Simulation summary

When CuPdSe (C2/m) is calculated with r²SCAN, the real permittivity ε′ at 633 nm is 0.31 and the ε_2 at 633 nm is 13.